First-principles data

With HSE06 ΔSCF on r2SCAN+rVV10 geometries, we obtain for a surface O atom (bonded to Si, and to Al of the adsorbate; 0.3 Å below the adsorbate-free surface's top heavy atom) beside the adsorbed product of the step O-AlMeCl* + O3 → O-AlCl(CH2-OOOH)* (earlier: AlMe2Cl monomer binds at O-H and loses Me as CH4) on hydroxylated α-cristobalite SiO2(101) (single silanols, 4.9 OH/nm²) (adsorbed at a surface density of 0.61 × 10¹⁴ per cm²) (remark: its lab check passed, but had no case like this; the product may have lower forms) an EB(O 1s) (adsorbate-free surface E_vac = 0, calibrated to one experimental line) of 536.95 eV and a ΔEB(O 1s) relative to the substrate line of -1.00 eV.

Calculations on a surface O atom (bonded to 2 Hf, and to Hf of the adsorbate; 0.1 Å below the adsorbate-free surface's top heavy atom; one of 2 alike) beside the adsorbed product of the step O-H* + (O)2Hf(NMe2)2* → (O)3Hf(NMe2)* + HNMe2 (earlier: Hf(NMe2)4 binds at O-H and loses NMe2 as HNMe2, then the grafted group loses NMe2 as HNMe2 to another O-H) on hydroxyl-covered monoclinic HfO2(001) with a bridging OH density of 7.6 × 10¹⁴ cm⁻² (adsorbed at a surface density of 0.95 × 10¹⁴ per cm²) with PBEsol ΔSCF on r2SCAN+rVV10 geometries (remark: its lab check passed, but had no case like this; the product may have lower forms) yield an EB(O 1s) (adsorbate-free surface E_vac = 0, calibrated to one experimental line) of 535.03 eV and a ΔEB(O 1s) relative to the substrate line of -0.38 eV.